| compound | symmetry | system | theory | remark | result |
|---|---|---|---|---|---|
| cubic CrMn2Pd | Fm-3m, cubic | - | PBEsol | doubtful | net magnetic moment μ 1.2 μB per atom |
| rhombohedral Sn6NO | R-3, rhombohedral | - | r²SCAN+rVV10 | - | density of states within about 0.2 eV of the Fermi energy 0.517 states/eV per atom |
| tetragonal Y2Pt2In | P4/mbm, tetragonal | (001) plane strained biaxially by +3% | r2SCAN | - | a-axis length 7.999 Å; lattice constant c 3.544 Å; ρ 10.00 g/cm3; avg. NN distance rNN 2.943 Å; smallest first-neighbour distance of yttrium 2.893 Å; maximum distance from Y to its first-shell neighbors 2.986 Å |
| rhombohedral Ir5Cu2Ni | R-3m, rhombohedral | - | MACE-MPA-0 (machine-learned potential) | - | atomic volume 14 A^3/atom |
| SrCdCu4O6 | Pmm2 | - | PBEsol | - | density of states within about 0.4 eV of the Fermi energy 0.294 states/eV per atom |
| tetragonal V4MoGe3 | I4/mcm, tetragonal | - | PET-MAD-S 1.6 (machine-learned potential) | - | bulk modulus K 174 GPa |
| rhombohedral BaFeCoP2O8 | R3, rhombohedral | - | OFR2 | - | net magnetic moment μ 0.5 μB per atom |
| orthorhombic Fe8Co3Pt2Ni3 | Amm2, orthorhombic | (100) plane strained biaxially by +1.6% | PBEsol | - | atomic volume 12 A^3/atom |
| rhombohedral Al2B5N4Sb3 | R3m, rhombohedral | - | rev-vdW-DF2 | - | formation energy from the elements 0.1 eV atom⁻¹ |
| YAgAl | C2/m | - | PET-OMat-S (machine-learned potential) | - | Hill shear modulus 31.84 GPa; VRH-averaged elastic modulus E 83.27 GPa; energy relative to the Imm2 phase 29.72 meV/atom; ν (Hill average) 0.308; speed of sound (longitudinal, polycrystalline) 4.488 km s⁻¹; polycrystalline transverse sound velocity 2.365 km s⁻¹ |
| rhombohedral MgBeMn2Te4 | R3m, rhombohedral | - | r2SCAN | not the ground state | hole eff. mass (directional harmonic avg.) 0.369 m₀; Hill shear modulus 15.02 GPa; VRH-averaged elastic modulus E 40.37 GPa; C11 62.91 GPa; C12 30.50 GPa; C13 30.49 GPa |
| InAl4As4Sb | R3m | -0.5% biaxial strain in the (0001) plane | HSE06 | - | lattice strain Δd/d0 of the (0001) planes 0.257 % |